| compound | space group | system | theory | work function [eV] |
|---|---|---|---|---|
| MgPt2Be2 (201) | P4/mbm, No. 127 | - | DFT (r2SCAN) | 4.47 |
| YSc2Zr2N5 (10-17) | R-3m, No. 166 | - | DFT (r2SCAN) | 2.34 |
| Y2ZrN3 | C2/m | (131) surface | DFT (r2SCAN) | 1.68 |
| Mg2InGa4 | I4/mmm | (101) surface | DFT (r2SCAN) | 4.28 |
| TlGeTe2 (100) | I4/mcm, No. 140 | - | r²SCAN+rVV10 | 4.43 |
| Ta6Mo2FeBe3 (01-14) | P-3m1, No. 164 | - | DFT (r2SCAN) | 4.62 |
| CaB2C14 (001) | Cmmm, No. 65 | - | DFT (r2SCAN) | 2.19 |
| Na2LiCl2 (01-12) | P-3m1, No. 164 | - | r²SCAN+rVV10 | 2.61 |
| Cu3Au-type PdCu3 (211) | - | - | DFT (r2SCAN) | 4.60 |
| LiAuGa2 | Fm-3m | (311) surface | DFT (r2SCAN) | 3.86 |
| SrMg2Pd2 (102) | I4/mmm, No. 139 | - | DFT (r2SCAN) | 3.16 |
| TaAlSi (111) | Cmcm, No. 63 | - | DFT (r2SCAN) | 4.32 |